Within DFT (r2SCAN), a silicon atom occupying a gallium lattice site in 3C-gallium phosphide (charge +1, Td symmetry, local vibrational mode: the only one, 3-fold degenerate) is found to have a ²⁸Si→³⁰Si isotope shift of the harmonic frequency for the defect's Si atom of -8.3 cm^-1. Within B3LYP-D4/C-PCM, the aqueous cleavage of the Si-Si bond of SiF2-Si on an edge of a ten-atom cage cut from silicon and capped with H, as on a (100) face (a cluster model of silicon) by acid hydrolysis with H3O⁺ (extra explicit waters: 3, etchant: 1 M, mechanism: associative) (remark: this method missed its lab check; rough, as its top isn't a saddle; probably too high, as the hydronium must stay beside the bond) is found to have a ΔG(lower → upper point) at T = 25 °C using the barrier-determining pair from ωB97M-V of 154.9 kJ mol⁻¹. The band of the antisymmetric deformation of CH3 bonded to Si (mixed with the antisymmetric deformation of CH3 bonded to N; umbrella of CH3 bonded to N; 7 modes per cell) at the reacting site after the step SiMe3(NMe2) → SiMe3* + NMe2* on bare GaAs(110) (1.4 nm² cell) was studied in r2SCAN+rVV10 (remark: not checked against measurements; the product may have lower forms), where its IR intensity per cell from the dynamic dipole normal to the surface equals 4.6 km/mol. Within r2SCAN-D4//ωB97X-D3(BJ), the gas-phase protolysis SiH(N(CH3)2)3 + CH3OH → SiH(N(CH3)2)2(OCH3) + HN(CH3)2 (remark: the same calculation in ωB97M-V missed its lab check on activation energies) is found to have a 298 K activation enthalpy for the singlet channel measured from the separated-reactant asymptote of 49.8 kJ mol⁻¹.